Simulation summary

Crystal  Case  Functional  Remark  Result
a free-standing (001) film of 6 cation layers cut from antipolar orthorhombic (Pbca) ZrO2  indexed on a 10.1 × 5.3 × 5.1 Å cell, with 2 H2O taken up on each face per 53 Å² cell  PBEsol on r2SCAN+rVV10 geometries  not checked against measurements  E_rel w.r.t. monoclinic P21/c bulk and H2O(g) at 0 K 162.7 meV per cation; relative energy of the parent bulk polymorph, referenced to bulk monoclinic P21/c 41.0 meV per cation
unsupported 2-cation-layer HfO2 (101) slab cleaved from the tetragonal P42/nmc phase  indexed on a 3.6 × 3.6 × 5.2 Å cell, with 4 H2O taken up on each face per 45 Å² cell  LDA on r2SCAN+rVV10 geometries  not checked against measurements; it may have no barrier to the lower form; only metastable  E_rel w.r.t. monoclinic P21/c bulk and H2O(g) at 0 K -362.3 meV per cation
isolated slab with 6 metal-atom layers built from bulk P21/c Hf0.5Zr0.5O2 in the (010) orientation  Hf and Zr in alternate planes, with 2 H2O taken up on each face per 27 Å² cell  HSE06 on r2SCAN+rVV10 geometries  not checked against measurements  E_rel w.r.t. monoclinic P21/c bulk and H2O(g) at 0 K -26.5 meV per cation